First-principles data

When Cd2ZnS2Se(010) (Imm2) (thickness t = 4.1 Å) is calculated with DFT-PBE, the valence band maximum below the vacuum level is 5.56 eV.